| compound | space group | system | theory | remark | result |
|---|---|---|---|---|---|
| zinc-blende InP | F-43m | Va<sub>P</sub>-mediated S<sub>P</sub> diffusion, path: the lowest for long-range travel, charge +2 | PBEsol | the pair may not be bound | E<sub>mig</sub> 2.01 eV |
| diffusion of the pair of substitutional Cl and a vacancy on Si sites along the (103)[010] symmetric tilt grain boundary in C11b MoSi2 | - | - | RPBE | not checked against measurements | migration barrier E<sub>m</sub>, [010] direction 2.15 eV; migration barrier E<sub>m</sub>, [-301] direction 2.58 eV; lowest activation energy for migration along the boundary minus that in the bulk 0.78 eV; migration barrier in the easiest direction minus the bulk's, plus the segregation energy -0.69 eV |
| NbC | Fm-3m | vacancy-mediated Ge diffusion, occupying the Nb lattice site, associated with a missing Nb atom | optB86b-vdW on r²SCAN geometries | not checked against measurements; activation energies built on it missed their lab check | E<sub>m</sub> (3D) 4.27 eV; maximum saddle-point energy of the dopant-moving jumps, with the lowest dopant–vacancy pair as zero 1.30 eV |
| WC | P-6m2 | Sn interstitial migration | optB86b-vdW on r²SCAN geometries | not checked against measurements | migration energy in the (001) plane 2.67 eV; solution energy at the highest saddle point, relative to bulk Sn 16.24 eV |
| transport of a substitutional Mn atom with an accompanying vacancy on the Ru sublattice along the Σ3 (112)[1-10] symmetric tilt grain boundary of CsCl-prototype RuAl | - | - | r²SCAN | not checked against measurements | migration barrier E<sub>m</sub>, [1-10] direction 2.41 eV |
| NiSi | Pnma | vacancy-mediated Ir diffusion, initial Ir substitution on the Si sublattice with an Si vacancy, most stable pair places Ir on a Ni site, setting b < a < c | optB86b-vdW on r²SCAN geometries | not checked against measurements; activation energies built on it missed their lab check | activation energy for migration in the [010] direction 1.49 eV; upper bound on the migration barrier within the (100) plane 1.72 eV; upper-bound activation energy for migration in three dimensions 1.97 eV; maximum saddle-point energy of the dopant-moving jumps, with the lowest dopant–vacancy pair as zero 1.41 eV |
| Al | Fm-3m | vacancy-mediated Li diffusion, occupying the Al lattice site, associated with a missing Al atom | RPBE on r²SCAN geometries | not checked against measurements | E<sub>m</sub> (3D) 0.65 eV; maximum saddle-point energy of the dopant-moving jumps, with the lowest dopant–vacancy pair as zero 0.52 eV; binding energy of the solute–vacancy pair (positive values mean binding) -0.04 eV |
| MoN | Pnma | vanadium interstitial migration, a > c > b | PBEsol on r²SCAN geometries | not checked against measurements; the perfect host can distort, which makes this less sure | activation energy for migration in the [010] direction 3.10 eV; migration energy in the (001) plane 3.29 eV; E<sub>m</sub> (3D) 3.53 eV; solution energy at the highest saddle point, relative to bulk V 7.85 eV |
| transport of a substitutional P atom with an accompanying vacancy on the Al sublattice along the Σ3 (112)[1-10] symmetric tilt grain boundary of CsCl-prototype IrAl | - | - | r²SCAN | not checked against measurements | migration barrier E<sub>m</sub>, [1-10] direction 2.92 eV; migration barrier E<sub>m</sub>, [11-1] direction 3.36 eV; lowest activation energy for migration along the boundary minus that in the bulk 0.29 eV; migration barrier in the easiest direction minus the bulk's, plus the segregation energy -0.82 eV |
| transport of a substitutional Mn atom with an accompanying vacancy on the Ni sublattice along the Σ3 (111)[1-10] symmetric tilt grain boundary of CsCl-prototype NiAl | - | - | r²SCAN | not checked against measurements; a path might leave an antisite behind; a lower path may exist | migration barrier E<sub>m</sub>, [1-10] direction 2.29 eV; migration barrier E<sub>m</sub>, [11-2] direction 2.29 eV; lowest activation energy for migration along the boundary minus that in the bulk -0.56 eV; migration barrier in the easiest direction minus the bulk's, plus the segregation energy -1.12 eV |
| cubic Y<sub>2</sub>O<sub>3</sub> | Ia-3 | Mn interstitial migration, path: the lowest for long-range travel, charge +3 | HSE06 | depends on the cell's size; not checked against measurements | E<sub>mig</sub> 1.11 eV |
| Pd<sub>2</sub>Si | P-62m | vacancy-mediated Re diffusion, occupying the Pd lattice site, associated with a missing Pd atom | PBEsol on r²SCAN geometries | not checked against measurements; activation energies built on it missed their lab check | activation energy for migration in the [001] direction 1.67 eV; upper-bound activation energy for migration in three dimensions 2.01 eV; maximum saddle-point energy of the dopant-moving jumps, with the lowest dopant–vacancy pair as zero 1.67 eV |
| AlTiN<sub>2</sub> | I4<sub>1</sub>/amd | Ir interstitial migration, ordered alloy | optB86b-vdW on r²SCAN geometries | not checked against measurements | activation energy for migration in the [100] direction 2.04 eV; E<sub>m</sub> (3D) 2.19 eV; solution energy at the highest saddle point, relative to bulk Ir 11.20 eV |
| TiSi | Pnma | Y migration by the vacancy mechanism, on Ti's site, paired with a vacancy of Ti, axes b < c < a | optB86b-vdW on r²SCAN geometries | not checked against measurements; activation energies built on it missed their lab check | activation energy for migration in the [010] direction 3.24 eV; upper-bound activation energy for migration in three dimensions 3.72 eV; maximum saddle-point energy of the dopant-moving jumps, with the lowest dopant–vacancy pair as zero 2.89 eV |
| diffusion of the W self-interstitial along the coincidence interface of tetragonal WSi2(110) with Ti-terminated TiN(111) | - | commensurate 4:9 interface supercell, rotated 0.2°, TiN strained 1.2%/0.4% | r²SCAN | this method missed its lab check; an idealized interface; may depend on the cell's width; the defect's lowest form includes an antisite, and might come apart; a path might leave an antisite behind | migration barrier E<sub>m</sub>, [-111] direction 2.79 eV; in-plane diffusion barrier ⊥ [-111] 2.79 eV; lowest activation energy for migration along the boundary minus that in the bulk 1.14 eV; migration barrier in the easiest direction minus the bulk's, plus the segregation energy -2.71 eV |
| RhSi | Pnma | vacancy-mediated Ti diffusion, Rh sublattice, paired with V_Rh, lattice parameters b < a < c | PBEsol on r²SCAN geometries | not checked against measurements; an upper bound; activation energies built on it missed their lab check | activation energy for migration in the [010] direction 3.05 eV; upper bound on the migration barrier within the (001) plane 3.05 eV; upper-bound activation energy for migration in three dimensions 3.26 eV; maximum saddle-point energy of the dopant-moving jumps, with the lowest dopant–vacancy pair as zero 3.19 eV |